Calculated properties

Calculations on the Pd_Ru defect in tetragonal SrRu2GeP in I4mm (1 in 10) with HISS+SOC yield a DOS within ~0.4 eV of EF of 0.266 states/eV per atom.
Calculations on the O_N defect (site 2 of 4) in rhombohedral Hf6TiN7 in R-3m (14.3% O) with rSCAN yield a DOS within ~0.4 eV of EF of 0.332 states/eV per atom.